compound & symmetry & system & functional & remark & result \\
\hline
WMoC2 & P63/mmc & -0.75% biaxial strain in the (0001) plane & GGA-PBEsol & - & strain perpendicular to the (0001) plane 0.335 % \\
orthorhombic NiPtFeMn & Pmmm & - & LDA & - & density of electronic states g(E) within roughly 0.2 eV on either side of the Fermi level 1.302 states/eV per atom; spin polarization near the Fermi level -11.43 %; maximum local spin moment 2.944 Bohr magnetons \\
trigonal ZnCdMg$_{2}$O$_{4}$ & P3m1 & - & LDA & doubtful & static dielectric constant ε$_{0}$ 7.8 \\
orthorhombic SnCu$_{2}$Ag & Pmmn & - & PET-OMat-S (machine-learned potential) & - & volume 16.1 Å3/atom \\